At the rev-vdW-DF2 level, the band of the rock of CH3 bonded to Al (mixed with the motion of the slab's own bonds; the higher in wavenumber of 2 such; 2 modes per cell) at the reacting site after the step Hf-O-H* + AlMe3 → Hf-O-AlMe2* + CH4 (earlier: HfCl4 binds at O-H and loses Cl as HCl, then H2O replaces the grafted group's Cl with OH, releasing HCl (three times)) on OH-terminated α-cristobalite SiO2(101) with 4.9 single Si-OH groups per nm² (1.6 nm² cell) (remark: not checked against measurements; the product may have lower forms; less sure, as it couples to atoms that were held) shows an infrared intensity per cell for polarization perpendicular to the surface of 47 km/mol.